Task: estimate the PBEsol result for the step along [001] on the (110) surface of Ag (Fm-3m) (unreconstructed, one layer high, from the vicinal (650) surface with terraces 15.8 Å wide) (remark: the same calculation in r2SCAN+rVV10 missed its lab check; not converged with the slab's thickness or the k-mesh).
Answer: step formation energy per period 106 meV and step formation energy per length 26.2 meV/Å

Q: What does r2SCAN+rVV10 give for the band of the O-H stretch of hydrogen-bonded OH bonded to Si (the highest in wavenumber of 3 such; one mode per cell) at the reacting site before the step O-H* + O-SiMe2(NMe2)* → (O)2SiMe2* + HNMe2 (earlier: SiMe2(NMe2)2 binds at O-H and loses NMe2 as HNMe2) on a-SiO₂ terminated by OH at an areal density of 4.1 nm⁻² (1.5 nm² cell) (remark: not checked against measurements; one small patch, and a learned potential made the glass)?
A: The infrared intensity (per cell, field normal to the surface) is 30 km/mol.

Q: What does r2SCAN-D4//ωB97X-D3(BJ) give for the gas-phase reaction e + CI₄ → CI₃ + I⁺ + 2e?
A: The thermochemical threshold energy at 0 K is 11.71 eV.

Task: estimate the DD-PBE0 + transition-state theory with r2SCAN prefactors result for interstitial hydrogen in amorphous indium zinc oxide (In:Zn = 1:5) (150-atom sample no. 4) (remark: a learned potential made the glass; the activation energy is too high, to judge by measurements).
Answer: log10 of the defect's diffusivity in cm²/s (charge +1, at 100 °C) -16.3, log10 of the defect's diffusivity in cm²/s (charge +1, at 200 °C) -13.5, log10 of the defect's diffusivity in cm²/s (charge +1, at 300 °C) -11.7 and log10 of the defect's diffusivity in cm²/s (charge +1, at 400 °C) -10.4

Q: What does r2SCAN+rVV10 give for α-PbO2-type TiO2 with 4 Al for Ti and 2 O vacancies in 12 formula units (lowest arrangement found, stress-free, space group P-1) (remark: not checked against measurements; the α-PbO2-type cell is probably only metastable; the α-PbO2-type cell's phonons weren't tested)?
A: The shortest lattice constant is 4.494 Å, the middle lattice constant is 4.886 Å, the longest lattice constant is 5.436 Å, the volume per formula unit is 29.75 Å³ and the largest displacement from an ideal site is 0.56 Å.

Task: estimate the ωB97M-V//ωB97X-D3(BJ) result for the gas-phase ion-pair formation e⁻ + Ru(allyl)Cl(CO) → Ru(allyl)(CO)⁺ + Cl⁻ + e⁻ (remark: not checked against measurements).
Answer: thermochemical threshold energy at 0 K 7.27 eV

Q: What does DLPNO-CCSD(T)/CBS//B3LYP-D4 plus ωB97M-V/SMD solvation give for the aqueous-phase Ge-H cleavage reaction between HF and the Ge(SiH₃)₃-H cluster representing SiGe (3 further explicit waters, etchant at 1 mol/L, direct path with no adduct) (remark: this method missed its lab check; ωB97M-V's barriers for Ge and SiGe are far above those from measured etch rates)?
A: The Gibbs energy barrier at 25 °C (largest rise from the reactants or any minimum reached first) is 168.4 kJ/mol and the log10 of the Eyring rate per bond in s⁻¹ (25 °C, 1 mol/L of etchant) is -16.7.

Task: estimate the RPBE on r2SCAN geometries result for 1/6[11-2](111) slip in Cu₃Au (Pm-3m) (between atomic planes 2.22 Å apart, under 3% tensile strain along the plane's normal, counting the work against that constant stress) (remark: not checked against measurements).
Answer: unstable stacking fault energy (relaxed only along the normal) 105 mJ/m² and fault energy after the whole slip (relaxed only along the normal) 90.9 mJ/m²

Q: What does r2SCAN on HSE06 geometries give for hydrogen in an interstitial position neighboring lithium at the zinc position in IGZO (P2/m) (Ga and Zn ordered in rows, charge +1, spin 1/2, about C1 symmetry)?
A: The net spin on all the Ga atoms is -0.02 electrons, the net spin on all the H atoms is 0.00 electrons, the net spin on all the In atoms is -0.01 electrons, the net spin on all the Li atoms is -0.01 electrons, the net spin on all the O atoms is 0.98 electrons and the net spin on all the Zn atoms is 0.05 electrons.

Q: What does r2SCAN+rVV10 give for the reaction Ni* + CNCH3(g) → Ni(CNCH3)* at a top Ni atom (originally bonded to 5 Cl) on NiCl₂(10-14) (1.44 nm² cell) (remark: not checked against measurements)?
A: The reaction energy of the ligand's uptake is -1.20 eV.

Task: estimate the r2SCAN+rVV10 result for a parallel bilayer of H-MoTe2 in AbA AbA stacking (at +1% biaxial strain, sites lettered from the bottom, anions in capitals) (remark: not checked against measurements).
Answer: energy relative to AbA BcB stacking 86.51 meV per unit cell and interlayer spacing between the facing atomic planes 4.269 Å

Task: estimate the RPBE//rev-vdW-DF2 result for RuO₄ on Ru(10-15) (remark: the same calculation in rev-vdW-DF2 missed its lab check).
Answer: adsorption energy (negative if bound) -4.66 eV and formation energy (against Ru(s), H2O(g) and H2(g)) 1.32 eV

Q: What does ωB97M-V//ωB97X-D3(BJ) give for the gas-phase ligand exchange Ti(N(CH3)2)4 + SiH2Cl2 → Ti(N(CH3)2)3Cl + SiH2ClN(CH3)2 (remark: not checked against measurements)?
A: The activation enthalpy at 298 K (from separated reactants, singlet path) is -4.7 kJ/mol.

Task: estimate the RPBE//rev-vdW-DF2 result for CH3CCH adsorbed on Si-terminated C54-TiSi2(111) (remark: the same calculation in rev-vdW-DF2 missed its lab check).
Answer: adsorption energy (negative if bound) -1.55 eV and formation energy (against CH4(g) and H2(g)) 3.42 eV

Task: estimate the RPBE ΔSCF on r2SCAN+rVV10 geometries result for a Cl atom (bonded to 3 Cu of the surface; one of 2 alike) of reacted CCl4 (split into CCl2 (on Cu) and 2 × Cl (on Cu)) on uncovered (111) face of copper (coverage 1.14 per nm²) (remark: not checked against measurements; other products may be lower).
Answer: core-level Cl 2p3/2 binding-energy shift (relative to Cl bonded to C in gaseous CCl4, after adding the adsorbate-free surface's work function) -3.78 eV

Q: What does r2SCAN give for polar Pca2₁ HfO₂ with cation-site fractions of 12.5% Y and 12.5% Ta (stress-free, one quasi-random Hf24Y4Ta4O64 cell) (remark: not checked against measurements)?
A: The lattice constant a is 5.265 Å, the lattice constant b is 5.053 Å and the lattice constant c is 5.085 Å.

Q: What does HSE06-D3(BJ)//r2SCAN+rVV10 give for the reaction N-H* + SiI4 → N-SiI3* + HI (first ligand exchange) on β-Si₃N₄ (0001) surface with NH₂ and NH densities of 6.0 and 6.0 nm⁻², respectively (1.50 nm² cell) (remark: not checked against measurements)?
A: The adsorption energy before reaction (negative if bound) is -0.72 eV, the reaction energy (from the separated reactants to the separated products) is -0.63 eV, the reaction energy (from the separated reactants to the adsorbed products, before desorption) is -1.19 eV and the desorption energy of the gaseous product is 0.57 eV.

Task: estimate the a collision-limit estimate on ωB97M(2)//PBE0-D3(BJ) result for the gas-phase reaction Pb(NMe2)4 → Pb(NMe2)3 + NMe2 (remark: not checked against measurements).
Answer: log10 of an upper bound on the high-pressure rate constant in s⁻¹ (200 °C) 8.5, log10 of an upper bound on the high-pressure rate constant in s⁻¹ (300 °C) 10.7 and log10 of an upper bound on the high-pressure rate constant in s⁻¹ (400 °C) 12.3

Q: What does HSE06 give for interstitial C next to interstitial N in diamond cubic Si (Fd-3m) (charge 0, spin 1/2, about Cs symmetry, nucleus: Si with 1 N at 1.74 Å, 1 C at 1.84 Å and 3 Si at 2.32 to 2.50 Å, 1.84 Å from the atom with the most spin, mean of 2 alike) (remark: the isotropic part lacks core polarization)?
A: The principal ²⁹Si hyperfine value (smallest in size) is 32.6 MHz, the principal ²⁹Si hyperfine value (middle in size) is 34.6 MHz and the principal ²⁹Si hyperfine value (largest in size) is 35.8 MHz.

Task: estimate the RPBE on rescaled r2SCAN geometries result for the N–N interstitial–interstitial complex in aluminum (Fm-3m) (108-site supercell) (remark: not checked against measurements; takes r2SCAN's k-mesh correction, which is too large for this functional; the interaction reaches far, so further shells and periodic images may matter).
Answer: binding energy (of the most stable configuration found, positive if they attract) 0.313 eV

Q: What does PBEsol give for ZrO₂, tetragonal, S.G. P42/nmc, 6.25% of cation sites occupied by Ge (clamped to the polar phase's (001) plane at -1% biaxial strain, in its own lowest orientation, one quasi-random Zr30Ge2O64 cell) (remark: not checked against measurements)?
A: The mean optical permittivity is 5.50.

Q: What does r2SCAN give for lithium at the zirconium position in monoclinic zirconia (P2₁/c) (net spin 0 μB at charge -1 and 1 μB at charge -2) (remark: one charge is never the lowest (negative U); one vibration describes it poorly; from an extrapolated curve; such barriers missed their lab check, and real ones can be far lower)?
A: The classical capture barrier from the configuration-coordinate curves (electron capture at charge -1) is 0.06 eV and the Marcus capture barrier (electron capture at charge -1) is 0.01 eV.

Q: What does r2SCAN + Landauer transport give for the Σ93 (825)[11-2] symmetric tilt grain boundary in fcc Rh (remark: this method missed its lab check; may not be converged)?
A: The specific resistance is 0.406 fΩ m², the mean electron reflection probability is 48.6 % and the Landauer conductance per area is 1.197 ×10¹⁵ S/m².

Task: estimate the scalar-relativistic PBE0 result for an isolated neutral Ar–Ti atom pair (lowest electronic state found, relative to the separate atoms) (remark: not checked against measurements).
Answer: interaction energy (3 Å apart) 0.148 eV